DFT results

[DFT-PBEsol] HgZn7S8 (space group Cm), neutral H(i), 32 atoms per supercell, pure elements as reference: formation energy E_f = 1.52 eV
[optPBE-vdW] In7As2Sb5 (space group C2/m), neutral Sb vacancy (site 2 of 3), 42-atom cell, from the pure elements (remark: doubtful: it includes the strain energy of another functional's geometry): formation energy E_f = 0.22 eV
[DFT-HSE06] Mg3ScPt12 (space group P4/mmm), neutral V(Pt) (site 2 of 5), 32 atoms per supercell, pure elements as reference (remark: doubtful: it includes the strain energy of another functional's geometry): formation energy E_f = 2.09 eV
[GAM] MnCl2Br2 (space group P-1), neutral H(i), 30 atoms per supercell, pure elements as reference (remark: doubtful: it includes the strain energy of another functional's geometry): formation energy E_f = -0.75 eV
[DFT-r2SCAN] Hf3S4Te2 (space group P-3m1), neutral S vacancy (site 2 of 2), 36-atom cell, from the pure elements (remark: doubtful: it includes the strain energy of another functional's geometry): formation energy E_f = 4.64 eV
[rev-vdW-DF2] WMo3S7Se (space group Cm), neutral Se(S) (site 7 of 7), 24 atoms per supercell, pure elements as reference: formation energy E_f = 0.60 eV
[r2SCAN+D3(BJ)] HfZrSe2Te2 (space group P3m1), neutral Te(Se) (site 2 of 4), 48 atoms per supercell, pure elements as reference: formation energy E_f = 0.81 eV
[SevenNet-0 (machine-learned potential)] HfVS2Se2, neutral v(S) (next to 1 Hf and 2 V) in a sheet, 36 atoms per supercell, pure elements as reference: formation energy E_f = 1.25 eV
[DFT-HSE06] MgHgS2 (space group R-3m), neutral V(Mg), 28 atoms per supercell, pure elements as reference (remark: doubtful: it includes the strain energy of another functional's geometry): formation energy E_f = 6.96 eV
[PET-OMat-S (machine-learned potential)] PtNiCu6 (space group C2/m), neutral Pt(Cu) (next to 8 Cu, 3 Ni and 1 Pt), 32 atoms per supercell, pure elements as reference: formation energy E_f = -0.31 eV
[SCAN+rVV10] ScGa4AlN6 (space group P3m1), neutral N vacancy (site 4 of 6), 36-atom cell, from the pure elements (remark: doubtful: it includes the strain energy of another functional's geometry): formation energy E_f = 3.88 eV
[DFT-HSE06] K4Ta3BiO12 (space group Im-3m), neutral O vacancy (next to 2 Ta), 40-atom cell, from the pure elements (remark: doubtful: it includes the strain energy of another functional's geometry): formation energy E_f = 3.92 eV